Simulation summary

According to r²SCAN, CaGe2Bi2 [#2] has a ρ of 7.15 g/cc, a signed distance to the hull of all other phases (positive above) of 51 meV/atom, a crystal binding energy relative to isolated atoms of 3.21 eV per atom and a Fermi-level density of states of 0.21 per eV per atom.

At the r2SCAN+rVV10 level, Zr3O5(O2) [P21/c] shows a ρ of 5.71 g/cc, a signed distance to the hull of all other phases (positive above) of 115 meV/atom and a crystal binding energy relative to isolated atoms of 7.10 eV per atom.